Compound & Space group & System & Theory & Remark & Result \\
\hline
tetragonal Cu$_{2}$BeSnTe$_{4}$ & I$\bar{4}$ & - & HSE06 with spin–orbit coupling & - & intrinsic carrier concentration n$_{i}$ at T = 300 K 1.1e+14 cm⁻³; intrinsic carrier concentration n$_{i}$ at T = 600 K 1.1e+17 cm⁻³; intrinsic carrier concentration n$_{i}$ at T = 900 K 1.6e+18 cm⁻³ \\
monoclinic CuCdAlTe$_{3}$ & Cm & negative charge carriers (e⁻) & HSE06 with spin–orbit coupling & - & Seebeck coefficient at 900 K and a carrier concentration of 1e+18 cm⁻³ -524 μV/K; Seebeck coefficient at 900 K and a carrier concentration of 1e+19 cm⁻³ -340 μV/K; Seebeck coefficient at 900 K and a carrier concentration of 1e+20 cm⁻³ -201 μV/K \\
orthorhombic Na$_{3}$VOS$_{3}$ & Pnma & - & DFT-r2SCAN & without LO-TO splitting & top zone-centre optical mode 893 cm^-1 \\
monoclinic La$_{2}$ScInO$_{6}$ & P2$_{1}$/c & - & DFT-HSE06 & - & optical dielectric constant 4.23; index of refraction 2.06; refractive index anisotropy (Δn) 0.037; R (below E$_{g}$) 0.120; electronic polarizability volume 17.0 Å³ per formula unit \\